First-principles data

a-Si$_3$N$_4$ with 4.3 NH$_2$/nm² and 4.3 NH/nm², reaction N-H* + MoO2Cl2 → N-MoO2Cl* + HCl at a full inhibitor layer of dichlorodimethylsilane (bound by SiMe2Cl2 + H* → SiC2H6Cl* + HCl; 2.6 per nm²), less one molecule per cell,, 1.16 nm² cell, gas at 10 Pa by transition-state theory on HSE06-D3(BJ)//r²SCAN+rVV10 (remark: not checked against measurements; from a constrained structure, not a true saddle; its edge-sharing tetrahedra may be unusually reactive; one patch of a glass that a learned potential made; the products lie above the transition state; the slab has a lower form; with estimated vibrations) → log10 of the net rate per site in s⁻¹ at 250 °C, ignoring competing reactions 2.3, log10 of the net rate per site in s⁻¹ at 400 °C, ignoring competing reactions 2.4, log10 of the net rate per site in s⁻¹ at 550 °C, ignoring competing reactions 2.2